Calculated properties

Task: estimate the HSE06-D3(BJ)//r2SCAN+rVV10 result for the reaction Ga(CH3)3(g) → Ga(CH3)2* + CH3* (dissociative adsorption; Ga(CH3)2 goes to the Si rest atom and CH3 to the Si adatom) at an adatom and the nearest rest atom (bare Si and bare Si) on clean Si(111)-2×2 with adatoms (1.54 nm² supercell) (remark: its k-points omit Γ, so the gap may be too wide).
Answer: calculated pre-reaction bandgap of the thin slab with surface states included 1.11 eV, highest occupied level of the slab relative to the vacuum level before the reaction -5.27 eV, E_LUMO − E_vac of the slab before reaction -4.15 eV, calculated thin-slab band gap including surface states at the transition state 1.09 eV and calculated gap between the highest occupied and lowest unoccupied levels of the thin slab bearing the adsorbed products (surface states included) 1.01 eV

Q: What does HSE06-D3(BJ)//r2SCAN+rVV10 give for the etch step (*O)3SiCl + Cl2(g) → (*O)2SiCl2 + *OCl (Cl2 breaking the Si-O back bond) on amorphous SiO2 with 4.1 OH per nm² (at the Si that starts bonded to O at 1.61, O at 1.63, O at 1.64 and Cl at 2.01 Å, whose 1.64 Å bond breaks, 1.45 nm² cell) (remark: one patch of a glass that a learned potential made; one site of one small amorphous model; the surface is metastable, as it has a lower form)?
A: The calculated pre-reaction bandgap of the thin slab with surface states is 7.05 eV, the highest occupied level of the slab relative to the vacuum level before reaction is -8.64 eV, the vacuum-aligned LUMO level of the starting slab is -1.58 eV and the calculated gap between the highest occupied and lowest unoccupied levels of the thin slab with adsorbed products, including surface states is 5.44 eV.